Computed values

1. TaW (Cmmm): r2SCAN meta-GGA density of states within about 0.2 eV of the Fermi level 0.709 states/eV per atom, mean Fermi velocity 6.629 10⁵ m/s
2. Hg4SeTe3 (P-43m), -3.6% uniaxial strain along [111]: Stillinger-Weber (force field) energy relative to the unstrained cell 6.354 meV/atom, uniaxial stress, positive in tension -1.689 GPa
3. CoNi₂SO₆ (R3): GGA-PBE net moment 0.30 μB per atom
4. PbSiN₂ (P3m1): MACE-MPA-0+D3(BJ) (machine-learned potential) (remark: doubtful: the cell is unstable against strain in DFT) elastic constant C11 191.9 GPa, elastic constant C12 70.54 GPa, elastic constant C13 7.05 GPa, elastic constant C33 19.71 GPa, elastic constant C44 -2.19 GPa
5. ZnS (P63mc), +1.6% biaxial strain in the (0001) plane: GGA-PBEsol hole mass (harmonic mean over directions) 0.379 m_e, energy relative to the unstrained cell 4.273 meV/atom, mean in-plane stress, positive in tension 2.459 GPa [measured: unstrained ZnS (wurtzite, P63mc): hole mass = 0.6 m_e]
6. HfTa₂C₃ (I4/mmm): GGA-PBE (remark: without LO-TO splitting) top optical phonon 638 cm⁻¹
7. SnGe₃Se₂Te₂ (C2/m): GGA-PBEsol (remark: doubtful: the gap is so narrow that the bands may be crossed or inverted) calculated smallest direct gap 0.102 eV
8. FeSe (F-43m): DFT-LDA (remark: not the ground state) density of states within about 0.2 eV of the Fermi level 1.145 states/eV per atom, mean Fermi velocity 3.476 10⁵ m/s, spin polarisation near the Fermi level -1.31 %, largest spin moment on one atom 0.267 μB
9. SrPbTi₂O₆ (Fm-3m), ε_biax = +2% in the (001) plane, all other strains zero: GGA-PBEsol mean distance to the nearest neighbour 2.139 Å, shortest distance from O to its first shell of neighbours 1.956 Å, longest distance from O to its first shell of neighbours 1.995 Å
10. CaBe2Ge2-type ThNi₂P₂, ε_biax = +2.25% in the (100) plane, all other strains zero: r²SCAN+rVV10 density of states within about 0.2 eV of the Fermi level 0.430 states/eV per atom
11. phenacite-type Ge₃N₄, +1% isotropic strain within the (0001) plane: GGA-PBE mean in-plane stress, positive in tension 3.791 GPa
12. GeSiN₂O (Cm), +1.5% strain applied along the [010] axis: GGA-PBE lattice constant a 5.659 Å, lattice constant b 9.338 Å, lattice constant c 5.038 Å, density 3.611 g/cm³, mean distance to the nearest neighbour 1.734 Å, shortest distance from Ge to its first shell of neighbours 1.794 Å